First-principles data

MACE-MPA-0+D3(BJ) (machine-learned potential) predicts that C18H8N4O2 (space group P21/c) (remark: doubtful: it relaxed to a cell whose proportions differ from the given one's by over 8%; without LO-TO splitting) has a highest-frequency Γ mode without LO–TO splitting of 3179 cm-1. rVV10 gives orthorhombic Al$_{2}$Mn$_{3}$Si (space group Cmmm, no. 65) a net magnetization of 1.02 Bohr magnetons per atom. PET-MAD-S 1.6 (machine-learned potential) gives rhombohedral Al$_{4}$CdSb$_{4}$Se (space group R3m, no. 160) an average volume per atom of 29.4 Å^3/atom. r2SCAN+rVV10 predicts that trigonal Cu$_{4}$Ca$_{3}$Sr (space group P3m1, no. 156) has an average volume per atom of 27.1 Å^3/atom. MACE-MPA-0 (machine-learned potential) gives monoclinic Gd$_{6}$As$_{2}$P$_{3}$Te (space group C2/m, no. 12) an average volume per atom of 25.3 Å^3/atom. PBEsol predicts that rhombohedral Ni$_{5}$Li (space group R32, no. 155) (nonmagnetic calculation) has an average volume per atom of 10.3 Å^3/atom. r2SCAN-L predicts that UCo3 (space group R-3m) (+3% biaxial strain in the (0001) plane) has a density of states within about 0.4 eV of the Fermi energy of 1.706 states/eV per atom. r2SCAN predicts that tetragonal PbAuSeF (space group P4/nmm, no. 129) has a frequency of the lowest Γ-point optical mode (negative values denote imaginary frequencies) of -86.69 cm-1. MACE-MPA-0 (machine-learned potential) predicts that tetragonal CdBeSi$_{2}$As$_{4}$ (space group I$\bar{4}$, no. 82) has a C$_{44}$ of 38.04 GPa, a ν (Hill average) of 0.313, a v$_{L}$ (polycrystal) of 4.976 km/s, a polycrystalline transverse sound velocity of 2.598 km/s and a Debye temperature (elastic) of 308.1 K. BLYP gives trigonal Co$_{2}$TiSi$_{6}$ (space group P$\bar{3}$m1, no. 164) ((11$\bar{2}$0) plane strained biaxially by -3%, remaining dimensions unchanged) a density of states within about 0.2 eV of the Fermi energy of 0.353 states/eV per atom. HSE06 predicts that Lu2NiO4 (space group Fmmm) has an average volume per atom of 11.6 Å^3/atom. r2SCAN predicts that tetragonal GaCu$_{4}$Y$_{5}$ (space group P4/mmm, no. 123) has an average volume per atom of 21.2 Å^3/atom.